r2SCAN+rVV10 predicts that BaS₂ (barium disulfide) in C2/c has a Fröhlich coupling α of the holes of 3.85, a binding of the holes' large polaron of 97.8 meV, a static permittivity behind the polarons of 9.2 and a mean energy of the longitudinal polar phonons of 24 meV.